DFT results

non-crystalline In-Zn oxide of metal composition In:Zn = 1:3, Zn atom (bonded to 4 O; to 5 O without the defect; 2.41 Å from the defect) at an O vacancy holding two H (charge +2; as one H on metal and a hydroxyl; the missing O was bonded to 1 In and 3 Zn; nearest metals Zn at 2.0 Å, Zn at 2.3 Å, Zn at 2.4 Å, In at 2.4 Å and Zn at 3.2 Å) by r²SCAN (remark: not checked against measurements; a learned potential made the glass; without the cell's charged background, about 0.2 eV higher per unit of positive charge; with the core hole its sign may differ) → initial-state ΔBE(Zn 1s) vs. the Zn mean in the defect-free film 0.52 eV, Zn 1s BE shift (initial state only, same atom, defective minus pristine) 0.30 eV
NbSi2 (space group P6222), Si on Nb's site paired with one Nb vacancy by RPBE (remark: the same calculation in r2SCAN missed its lab check on diffusion in compounds) → effective energy of formation of the defect at 300 °C, stoichiometric crystal 4.97 eV